Calculated properties

Q: What does PET-OMat-S (machine-learned potential) give for FeLiCs2Cl6 (Fm-3m) (remark: not the ground state)?
A: The polycrystalline longitudinal sound velocity is 3.081 km/s, the transverse elastic wave velocity in the polycrystal is 1.451 km/s and the Debye characteristic temperature from elastic data is 161.6 K.

Task: estimate the DFT-PBEsol result for Zn6Ni5Mn (Immm).
Answer: polycrystalline longitudinal sound velocity 5.298 km/s, transverse elastic wave velocity in the polycrystal 2.696 km/s and Debye characteristic temperature from elastic data 395.8 K

Task: estimate the DFT-PBEsol result for SrAlGaS4 (I222).
Answer: polycrystalline longitudinal sound velocity 4.715 km/s, transverse elastic wave velocity in the polycrystal 2.753 km/s and Debye characteristic temperature from elastic data 320.5 K

Task: estimate the PET-OMAD-S (machine-learned potential) result for InGa2B3AsSb5 (Pmm2).
Answer: polycrystalline longitudinal sound velocity 4.421 km/s, transverse elastic wave velocity in the polycrystal 2.434 km/s and Debye characteristic temperature from elastic data 285.5 K

Task: estimate the DFT-PBEsol result for SnVS4 (P21/c).
Answer: polycrystalline longitudinal sound velocity 4.995 km/s, transverse elastic wave velocity in the polycrystal 2.938 km/s and Debye characteristic temperature from elastic data 365.1 K

Task: estimate the PET-OMAD-S (machine-learned potential) result for AlGaIn4N3As3 (Cm).
Answer: polycrystalline longitudinal sound velocity 4.519 km/s, transverse elastic wave velocity in the polycrystal 2.187 km/s and Debye characteristic temperature from elastic data 272.2 K

Task: estimate the DFT-PBEsol result for Zn4SbPN6 (Cm).
Answer: polycrystalline longitudinal sound velocity 6.702 km/s, transverse elastic wave velocity in the polycrystal 3.611 km/s and Debye characteristic temperature from elastic data 529.8 K

Task: estimate the PET-OMat-S (machine-learned potential) result for CuMn4S8 (F-43m) (remark: not the ground state).
Answer: polycrystalline longitudinal sound velocity 5.256 km/s, transverse elastic wave velocity in the polycrystal 2.991 km/s and Debye characteristic temperature from elastic data 382.1 K

Task: estimate the DFT-PBEsol result for Pt3Co8 (C2/m).
Answer: polycrystalline longitudinal sound velocity 5.370 km/s, transverse elastic wave velocity in the polycrystal 2.821 km/s and Debye characteristic temperature from elastic data 412.1 K

Q: What does DFT-PBEsol give for GaAl3P2Sb2 (Cm)?
A: The polycrystalline longitudinal sound velocity is 5.433 km/s, the transverse elastic wave velocity in the polycrystal is 3.062 km/s and the Debye characteristic temperature from elastic data is 349.6 K.

Q: What does DFT-PBEsol give for Pd8Fe2Sb (C2/m)?
A: The polycrystalline longitudinal sound velocity is 4.784 km/s, the transverse elastic wave velocity in the polycrystal is 2.216 km/s and the Debye characteristic temperature from elastic data is 303.9 K.

Task: estimate the DFT-r2SCAN result for zinc-blende CdS (F-43m).
Answer: polycrystalline longitudinal sound velocity 4.199 km/s, transverse elastic wave velocity in the polycrystal 1.901 km/s and Debye characteristic temperature from elastic data 217.2 K
When CdS (P63mc) is measured, the longitudinal speed of sound is 4.5 km/s (300 K) and the transverse speed of sound is 1.76 km/s. When CdS (hexagonal, P63mc) is measured, the Debye temperature is 215 K.

Q: What does DFT-r2SCAN give for Cu3PtCo (Cm)?
A: The polycrystalline longitudinal sound velocity is 4.870 km/s, the transverse elastic wave velocity in the polycrystal is 2.431 km/s and the Debye characteristic temperature from elastic data is 350.4 K.

Task: estimate the DFT-PBEsol result for Li9Sb2As (Immm).
Answer: polycrystalline longitudinal sound velocity 4.763 km/s, transverse elastic wave velocity in the polycrystal 3.004 km/s and Debye characteristic temperature from elastic data 389.8 K

Q: What does DFT-PBEsol give for Zr4SiGe7 (Cm)?
A: The polycrystalline longitudinal sound velocity is 5.712 km/s, the transverse elastic wave velocity in the polycrystal is 3.412 km/s and the Debye characteristic temperature from elastic data is 432.5 K.

Task: estimate the DFT-PBEsol result for Bi3Sn2Au6Sb (Amm2).
Answer: polycrystalline longitudinal sound velocity 2.927 km/s, transverse elastic wave velocity in the polycrystal 1.165 km/s and Debye characteristic temperature from elastic data 136.7 K

Q: What does MACE-MPA-0 (machine-learned potential) give for Al5As3PSb (Cm)?
A: The polycrystalline longitudinal sound velocity is 5.904 km/s, the transverse elastic wave velocity in the polycrystal is 3.132 km/s and the Debye characteristic temperature from elastic data is 362.2 K.

Q: What does vdW-DF2 give for NaMg2AlSe2S2 (Fmm2) (remark: doubtful: it relaxed to a cell whose proportions differ from the given one's by over 8%)?
A: The polycrystalline longitudinal sound velocity is 5.024 km/s, the transverse elastic wave velocity in the polycrystal is 2.554 km/s and the Debye characteristic temperature from elastic data is 288.8 K.

Q: What does MACE-MPA-0 (machine-learned potential) give for NiIrScY (F-43m)?
A: The polycrystalline longitudinal sound velocity is 4.378 km/s, the transverse elastic wave velocity in the polycrystal is 2.110 km/s and the Debye characteristic temperature from elastic data is 267.8 K.

Task: estimate the MACE-MPA-0 (machine-learned potential) result for GaCuNiRh (F-43m).
Answer: polycrystalline longitudinal sound velocity 4.948 km/s, transverse elastic wave velocity in the polycrystal 2.125 km/s and Debye characteristic temperature from elastic data 306.1 K

Q: What does MACE-MPA-0 (machine-learned potential) give for Zr3HfO (Pm-3m)?
A: The polycrystalline longitudinal sound velocity is 4.851 km/s, the transverse elastic wave velocity in the polycrystal is 2.521 km/s and the Debye characteristic temperature from elastic data is 316.0 K.

Q: What does SevenNet-l3i5 (machine-learned potential) give for RhCoAl2 (Fm-3m)?
A: The polycrystalline longitudinal sound velocity is 6.472 km/s, the transverse elastic wave velocity in the polycrystal is 3.076 km/s and the Debye characteristic temperature from elastic data is 441.2 K.

Task: estimate the DFT-r2SCAN result for Mg2GeO4 (Fd-3m).
Answer: polycrystalline longitudinal sound velocity 8.645 km/s, transverse elastic wave velocity in the polycrystal 4.999 km/s and Debye characteristic temperature from elastic data 766.9 K
Measurements on it find a longitudinal speed of sound of 8.54 km/s (spinel, polycrystal) and a transverse speed of sound of 4.9 km/s (spinel, polycrystal).

Task: estimate the DFT-PBEsol result for Ru3IrO8 (Immm).
Answer: polycrystalline longitudinal sound velocity 7.134 km/s, transverse elastic wave velocity in the polycrystal 3.485 km/s and Debye characteristic temperature from elastic data 535.1 K

Q: What does DFT-PBEsol give for HgLiRb2F6 (Fm-3m)?
A: The polycrystalline longitudinal sound velocity is 3.418 km/s.

Task: estimate the EAM (force field) result for MoW2Ta (F-43m).
Answer: polycrystalline longitudinal sound velocity 5.074 km/s, transverse elastic wave velocity in the polycrystal 2.710 km/s and Debye characteristic temperature from elastic data 355.6 K

Q: What does DFT-PBEsol give for HfZnCuLiS4 (P222)?
A: The polycrystalline longitudinal sound velocity is 4.291 km/s, the transverse elastic wave velocity in the polycrystal is 1.911 km/s and the Debye characteristic temperature from elastic data is 236.9 K.

Q: What does DFT-HSE06 give for Mn3Co2IrSi6 (C2/m)?
A: The polycrystalline longitudinal sound velocity is 6.739 km/s, the transverse elastic wave velocity in the polycrystal is 3.230 km/s and the Debye characteristic temperature from elastic data is 490.0 K.

Task: estimate the DFT (LDA) result for Cd2ZnMgLi4As4 (I-42m).
Answer: polycrystalline longitudinal sound velocity 4.792 km/s, transverse elastic wave velocity in the polycrystal 2.798 km/s and Debye characteristic temperature from elastic data 349.3 K

Q: What does MACE-MPA-0 (machine-learned potential) give for BiSnBa2O6 (Fm-3m)?
A: The polycrystalline longitudinal sound velocity is 5.281 km/s, the transverse elastic wave velocity in the polycrystal is 3.030 km/s and the Debye characteristic temperature from elastic data is 397.6 K.

Q: What does DFT-PBEsol give for Ru6Nb3TaCa2 (I4mm)?
A: The polycrystalline longitudinal sound velocity is 5.182 km/s, the transverse elastic wave velocity in the polycrystal is 2.845 km/s and the Debye characteristic temperature from elastic data is 368.6 K.

Q: What does DFT-PBEsol give for CrMn2Ga (P4/mmm) (remark: doubtful)?
A: The polycrystalline longitudinal sound velocity is 6.505 km/s, the transverse elastic wave velocity in the polycrystal is 3.396 km/s and the Debye characteristic temperature from elastic data is 503.1 K.